Simulation summary

ZrCp(NMe2)3 adsorbed on bare W(110), coverage 0.88 per nm², intact
functional: vdW-DF2
shortest bond from adsorbate N to surface W: 2.38 Å